First-principles data

Calculations on an O atom (neighbours Zn at 1.94 Å (which has 4 O), Zn at 1.97 Å (5 O), In at 2.04 Å (6 O)) in amorphous indium gallium zinc oxide with an atomic ratio of In:Ga:Zn = 2:2:1 (melt-quench model no. 8, without defects, 1 eV smearing, energy calibration from the experimental ZnO peak position) with r2SCAN with a full core hole (remark: such values missed their lab check; a learned potential made the glass) yield an O K-edge absorption onset at a cross section of 0.25 Mb of 531.15 eV, a center of gravity of the O K-edge absorption from 528 to 548 eV of 538.68 eV, a photon energy of the 1st of 6 absorption maxima at the oxygen K edge of 533.6 eV, an energy position of oxygen K-edge XANES peak 2 of 6 of 535.7 eV, an O K-edge absorption peak energy (3rd of 6 peaks) of 538.0 eV and an O K-edge XANES peak energy (peak 4 of 6) of 539.5 eV. With LAK with a full core hole on r2SCAN geometries, we obtain for an O atom (neighbours Ga at 1.89 Å (which has 4 O), Ga at 1.93 Å (4 O), In at 2.30 Å (6 O), In at 2.32 Å (5 O)) in amorphous In-Ga oxide (In:Ga = 3:1) (defect-free, quenched sample 6, 1 eV broadening, energy scale calibrated to ZnO's measured peak) (remark: such values missed their lab check; a learned potential made the glass) an O K-edge absorption onset at a cross section of 0.25 Mb of 532.94 eV, a center of gravity of the O K-edge absorption from 528 to 548 eV of 538.27 eV, a photon energy of the 1st of 2 absorption maxima at the oxygen K edge of 534.9 eV and an energy position of oxygen K-edge XANES peak 2 of 2 of 546.3 eV. Calculations on an O atom (neighbours Ga at 1.83 Å (which has 4 O), Ga at 1.89 Å (4 O), In at 2.20 Å (6 O)) in amorphous InGaZnO4 of low density (5.53 g/cm³) (defect-free, quenched sample 5, 1 eV broadening, energy scale calibrated to ZnO's measured peak) with LAK with a full core hole on r2SCAN geometries (remark: such values missed their lab check; a learned potential made the glass) yield an O K-edge absorption onset at a cross section of 0.25 Mb of 532.45 eV, a center of gravity of the O K-edge absorption from 528 to 548 eV of 538.36 eV and an O K-edge absorption peak energy (single peak) of 534.2 eV. With LAK with a full core hole on r2SCAN geometries, we obtain for an O atom (of a hydroxyl; neighbours Zn at 2.02 Å (which has 4 O), Zn at 2.09 Å (4 O), In at 2.33 Å (6 O); H at 0.967 Å; 0.97 Å from the defect) at interstitial H (charge +1; as a hydroxyl; nearest metals Zn at 2.4 Å, Zn at 2.5 Å, Zn at 2.5 Å, In at 2.8 Å and Zn at 2.9 Å) in In-Zn-O in the amorphous phase (In:Zn at. ratio 2:1) (1 eV smearing, energy calibration from the experimental ZnO peak position) (remark: such values missed their lab check; a learned potential made the glass) an O K-edge absorption onset at a cross section of 0.25 Mb of 532.69 eV, a center of gravity of the O K-edge absorption from 528 to 548 eV of 539.03 eV, a photon energy of the 1st of 2 absorption maxima at the oxygen K edge of 537.0 eV and an energy position of oxygen K-edge XANES peak 2 of 2 of 538.9 eV. With LAK with a full core hole on r2SCAN geometries, we obtain for an O atom (neighbours Ga at 1.82 Å (which has 4 O), Ga at 1.83 Å (4 O), Zn at 2.02 Å (5 O)) in Ga-Zn-O in the amorphous phase (Ga:Zn at. ratio 5:1) (melt-quench model no. 3, without defects, 1 eV smearing, energy calibration from the experimental ZnO peak position) (remark: such values missed their lab check; a learned potential made the glass) an O K-edge absorption onset at a cross section of 0.25 Mb of 532.74 eV, a center of gravity of the O K-edge absorption from 528 to 548 eV of 538.43 eV, a photon energy of the 1st of 2 absorption maxima at the oxygen K edge of 534.5 eV and an energy position of oxygen K-edge XANES peak 2 of 2 of 543.1 eV. Calculations on an O atom (neighbours Ga at 1.82 Å (which has 4 O), Ga at 1.86 Å (4 O), In at 2.18 Å (5 O)) in amorphous indium gallium zinc oxide with an atomic ratio of In:Ga:Zn = 1:2:1 (melt-quench model no. 5, without defects, 1 eV smearing, energy calibration from the experimental ZnO peak position) with r2SCAN with half a core hole (remark: such values missed their lab check; a learned potential made the glass) yield an O K-edge absorption onset at a cross section of 0.25 Mb of 532.80 eV, a center of gravity of the O K-edge absorption from 528 to 548 eV of 538.89 eV, a photon energy of the 1st of 2 absorption maxima at the oxygen K edge of 536.2 eV and an energy position of oxygen K-edge XANES peak 2 of 2 of 541.5 eV. With r2SCAN with a full core hole, we obtain for an O atom (neighbours Ga at 1.82 Å (which has 4 O), Zn at 1.89 Å (3 O), Ga at 1.91 Å (4 O); 2.81 Å from the defect) at an O vacancy (charge 0; the missing O was bonded to 2 Ga and 1 Zn; nearest metals Zn at 1.4 Å, Ga at 1.7 Å, Ga at 3.0 Å, Ga at 3.1 Å and Ga at 3.4 Å) in amorphous Ga-Zn oxide (Ga:Zn = 1:1) (1 eV broadening, energy scale calibrated to ZnO's measured peak) (remark: such values missed their lab check; a learned potential made the glass) an O K-edge absorption onset at a cross section of 0.25 Mb of 532.57 eV, a center of gravity of the O K-edge absorption from 528 to 548 eV of 538.81 eV, a photon energy of the 1st of 4 absorption maxima at the oxygen K edge of 534.1 eV, an energy position of oxygen K-edge XANES peak 2 of 4 of 535.6 eV, an O K-edge absorption peak energy (3rd of 4 peaks) of 538.5 eV and an O K-edge XANES peak energy (peak 4 of 4) of 545.9 eV. Calculations on an O atom (neighbours Ga at 1.81 Å (which has 4 O), Ga at 1.90 Å (3 O), Ga at 2.04 Å (5 O); 2.89 Å from the defect) at an O vacancy (charge 0; the missing O was bonded to 1 In and 2 Ga; nearest metals Ga at 1.3 Å, Ga at 1.6 Å, In at 2.2 Å, In at 3.4 Å and Ga at 3.4 Å) in amorphous indium gallium zinc oxide with an atomic ratio of In:Ga:Zn = 1:4:1 (1 eV smearing, energy calibration from the experimental ZnO peak position) with LAK with a full core hole on r2SCAN geometries (remark: such values missed their lab check; a learned potential made the glass) yield an O K-edge absorption onset at a cross section of 0.25 Mb of 532.18 eV, a center of gravity of the O K-edge absorption from 528 to 548 eV of 538.65 eV, a photon energy of the 1st of 2 absorption maxima at the oxygen K edge of 534.4 eV and an energy position of oxygen K-edge XANES peak 2 of 2 of 537.3 eV.